First-principles data

Within PBEsol on HSE06 geometries, the Y–N complex (Y_Zr–N_O) in m-zirconia (q = +3, S = 1/2, 3-fold coordinated O site with a mean Zr–O distance of 2.09 Å, approximate C1 symmetry) is found to have a total nitrogen spin population of 0.57 electrons, a total oxygen spin population of 0.39 electrons, a total yttrium spin population of 0.00 electrons and a total zirconium spin population of 0.03 electrons.
N on O's site next to a vacancy of O in cubic Y2O3 (Ia-3) (charge +2, spin 1/2, about C1 symmetry) was studied in PBEsol on HSE06 geometries, where its total nitrogen spin population equals 0.79 electrons, its total oxygen spin population equals 0.17 electrons and its total yttrium spin population equals 0.03 electrons.